Computed values

With harmonic transition-state theory on RPBE//rev-vdW-DF2, we obtain for the reaction Ru(Me-amd)2(CO)2* → Ru(CH3NC(CH3)NCH2)(Me-amd)(CO)2* + H* on Ru(10-15) precovered with 10.6 B per nm² (1.69 nm² cell, Me-amd: N,N'-dimethylacetamidinate) (remark: the barrier may be far too high, as the path may not begin at the reactant's lowest pose; the surface itself rearranges; the search may have missed a lower arrangement of the layer; may be too fast, as any rise to the separated fragments isn't counted) a common logarithm of the reaction probability per molecule striking the surface from the gas at 300 °C of -8.5.